First-principles data

Q: What does r²SCAN+rVV10 give for the reaction SiH2Cl2(g) → SiH2Cl* + Cl* (dissociative adsorption; the two halves go to the two atoms of one dimer) at whichever two nearby dimer atoms give the lowest path (bare Si and bare Si) on clean strained Si(001)-(2×1), ε∥ = +1.5% (in-plane supercell area 2.44 nm²)?
A: The ZPE contribution to the surface reaction barrier Ea, referenced to the adsorbed reactant is 0.00 eV, the zero-point energy correction to the transition-state energy relative to the separated reactants is 0.01 eV, the ZPE correction to the adsorption energy of the unreacted adsorbed state is 0.02 eV and the change in the product's energy relative to the separated reactants on including ZPE is 0.02 eV.

Q: What does r²SCAN+rVV10 give for the etch step (*O)2Si(OH)2 + H2O(g) → (*O)Si(OH)3 + *OH (H2O breaking the Si-O back bond) on α-quartz SiO2(0001) with a geminal silanol density of 9.7 × 10^14 OH/cm² (1.44 nm² slab cell)?
A: The zero-point energy contribution to the activation energy from the adsorbed state is -0.07 eV, the zero-point energy correction to the transition-state energy, relative to the separated reactants is 0.02 eV, the ZPE correction to the adsorption energy before reaction is 0.1 eV and the zero-point correction to ΔEr, infinitely separated reactants to product is 0.08 eV.